| Crystal | Space group | Case | Method | Remark | Result |
|---|---|---|---|---|---|
| reaction Al(C2H5)3* → Al(C2H5)2* + C2H5* on Al-terminated γ-TiAl(110) precovered with 17.5 F per nm² | - | supercell area of 1.37 nm² | rev-vdW-DF2 | the layer has a lower arrangement that the search missed; the barrier may be too high, as the path starts above the reactants' lowest state; the surface itself rearranges; the search may have missed a lower arrangement of the layer; may include a further rebuilding of the surface | length of the breaking Al-C bond in the transition state 3.50 angstrom; rigid-slab imaginary frequency at the first-order saddle point, given as a positive number 45 cm^-1; q_ads(TS), net Bader charge 0.27 e; ZPE correction to Ea,fwd 0.06 eV |
| Al2 As1 Sb1 | P-4m2 | K dopant on an Al site (K_Al), alloy with ordered site occupancies | DD-RSH-CAM | a further charge may be stable | highest stable charge state 1 e; minimum stable charge q_min -2 e |
| antipolar o-ZrO2 (100) film (Pbca, freestanding, 6 cation layers thick) | - | orientation given for a 10.1 × 5.3 × 5.1 Å bulk cell, each surface with 2 NH in place of 2 O per 27 Å² | r²SCAN on r²SCAN+rVV10 geometries | not checked against measurements; the bare film is only metastable | E_sub per O replaced by NH (referenced to the clean slab, NH3 consumed, H2O formed, negative if favored) 0.953 eV |
| α-cristobalite SiO2(101) with 4.9 single silanols per nm² | - | one impact of a neutral 25 eV Ar atom, incident along the normal, on a line that passes 0.60 Å from H 0.1 Å above the top and 1.31 Å from O 0.3 Å below the top, slab at 0 K, depths below the host's highest atom, negative above it | r²SCAN molecular dynamics | one trajectory, not a mean | projectile depth after 1.2 fs -2.99 angstrom; projectile depth after 7.1 fs -2.34 angstrom; projectile depth after 13 fs -1.70 angstrom; projectile depth after 19 fs -1.08 angstrom; projectile depth after 22 fs -0.79 angstrom; projectile depth after 26 fs -0.45 angstrom |
| interstitial Si near the interface of SiO2 on Si(001) (model 3) | - | 5.4 Å into Si from interface 1, 4 Si bonds at q = +2, 4 Si bonds at q = -1 | HSE06 hybrid DFT | one site in one model; the defect moves or rebonds away from this site; this method missed its lab check | A_iso(29Si) of the atom with the highest spin population, q = -1 -43.2 MHz |
| H at an interstitial site in amorphous Sn-Zn oxide (Sn:Zn = 1:1 at. ratio) | - | site-averaged | DD-PBE0 | a learned potential made the glass; not checked against measurements; some of its traps are shallow in r2SCAN, and may ionise in a larger cell | total energy of the O–H configuration with two electrons trapped nearby minus that of the hydride, both at charge -1 -0.77 eV |
| the aqueous oxidation of the Ge-Si bond of GeH2(SiH3)-SiH3 (a cluster model of SiGe) by H2O2 | - | 4 further explicit waters, etchant at 1 mol/L, an alternative to the lowest path found, one-step oxidation | PBE0-D3(BJ)/SMD//B3LYP-D4 | this method missed its lab check; ωB97M-V's barriers for Ge and SiGe are far above those from measured etch rates | activation free energy at 25 °C (largest rise from the reactants or any earlier minimum) 120.7 kJ mol⁻¹ |
| monoclinic HfO2 | P21/c | Y on Hf's site next to interstitial H, net spin 1 μB at charge -1 and 0 μB at charge -2, in a metastable form at charge -2 | r2SCAN meta-GGA | one charge is never the lowest (negative U); the pair isn't bound at some charges; one charge would lose its carrier to a band; the host also self-traps holes; such energies were too low in their lab check | photon energy of vertical emission on hole capture at charge -2, if radiative 4.30 eV |